Formula; Space group; System; Method; Largest shift of a host atom [Å]
tetragonal Ag2HfCaSb4; P4mm, No. 99; neutral Sb self-interstitial, 32 atoms per supercell; DFT (PBEsol); 1.648